Ge(111) terminated with 1 ML Cl (one per top Ge atom) and carrying an extra 9.6 Cl/nm², 1.25 nm² surface cell / HSE06//r²SCAN+rVV10 (remark: a rebuilt layer, which a real surface needn't reach; r2SCAN+rVV10 missed its lab check on level shifts) / vacuum level offset between the modified and unmodified surfaces (modified minus unmodified), referenced to the bulk-like region of the slab: 0.54 eV
Si(111) slab with Br surface coverage of 11.7 atoms per square nanometre, built from the bare (2×2) surface with adatoms and rest atoms, 1.53 nm² surface cell / rev-vdW-DF2//r²SCAN+rVV10 (remark: a rebuilt layer, which a real surface needn't reach; r2SCAN+rVV10 missed its lab check on level shifts; this coverage is unstable against its neighbours, or a lower structure was missed) / vacuum level offset between the modified and unmodified surfaces (modified minus unmodified), referenced to the bulk-like region of the slab: 0.73 eV
diamond(100)-(2×1), with one H on each dimer atom, after adsorbing 7.9 O per nm², 1.01 nm² surface cell / HSE06//r²SCAN+rVV10 (remark: r2SCAN+rVV10 missed its lab check on level shifts) / vacuum level offset between the modified and unmodified surfaces (modified minus unmodified), referenced to the bulk-like region of the slab: 1.05 eV
initially unpassivated GaN(10-10) with chlorine adsorbed to an areal density of 8.1 atoms/nm², 0.99 nm² surface cell / r²SCAN+rVV10 (remark: a rebuilt layer, which a real surface needn't reach) / vacuum level offset between the modified and unmodified surfaces (modified minus unmodified), referenced to the bulk-like region of the slab: 2.05 eV
clean TiO2-terminated tetragonal SrTiO3(001) surface after substitution of 0.8 O nm⁻² by 2 Cl each, 1.21 nm² surface cell / HSE06//r²SCAN+rVV10 / vacuum level offset between the modified and unmodified surfaces (modified minus unmodified), referenced to the bulk-like region of the slab: 0.84 eV
NH2/NH3-terminated AlN(0001) (3:1, one ligand on every top Al) after HF adsorption at 2.0 nm⁻², 1.00 nm² surface cell / RPBE//r²SCAN+rVV10 (remark: the polar slab has an unscreened field) / vacuum level offset between the modified and unmodified surfaces (modified minus unmodified), referenced to the bulk-like region of the slab: 0.01 eV
surface obtained from bare rutile SnO2(110) by removing 1.6 O per nm² and incorporating 2 F for every O lost, 1.29 nm² surface cell / HSE06//r²SCAN+rVV10 (remark: sensitive to the slab's thickness) / vacuum level offset between the modified and unmodified surfaces (modified minus unmodified), referenced to the bulk-like region of the slab: 0.60 eV
surface obtained from bare rutile GeO2(110) by removing 2.8 O per nm² and incorporating 2 Br for every O lost, 1.07 nm² surface cell / r²SCAN+rVV10 (remark: sensitive to the slab's thickness) / vacuum level offset between the modified and unmodified surfaces (modified minus unmodified), referenced to the bulk-like region of the slab: -0.21 eV
hydroxyl-terminated MgO(111) slab (13.1 bridging OH/nm²) that has adsorbed 8.7 HCl/nm², 0.92 nm² surface cell / r²SCAN+rVV10 (remark: a rebuilt layer, which a real surface needn't reach) / vacuum level offset between the modified and unmodified surfaces (modified minus unmodified), referenced to the bulk-like region of the slab: 4.11 eV
hydroxylated monoclinic ZrO2 (001) slab, 7.5 bridging OH per nm², 1.9 OH per nm² replaced by F, 1.07 nm² surface cell / rev-vdW-DF2//r²SCAN+rVV10 / vacuum level offset between the modified and unmodified surfaces (modified minus unmodified), referenced to the bulk-like region of the slab: 0.29 eV
initially clean, unterminated 4H-SiC(11-20) after adsorbing 14.9 nm⁻² of O, 1.07 nm² surface cell / rev-vdW-DF2//r²SCAN+rVV10 (remark: a lower structure may exist; a rebuilt layer, which a real surface needn't reach; r2SCAN+rVV10 missed its lab check on level shifts) / vacuum level offset between the modified and unmodified surfaces (modified minus unmodified), referenced to the bulk-like region of the slab: 0.78 eV
fluorinated anatase TiO2(101), with 5.2 terminal F and 5.2 bridging F per nm², after adsorbing 3.4 HF per nm², 1.16 nm² cell / r²SCAN+rVV10 (remark: a rebuilt layer, which a real surface needn't reach) / vacuum level offset between the modified and unmodified surfaces (modified minus unmodified), referenced to the bulk-like region of the slab: -0.17 eV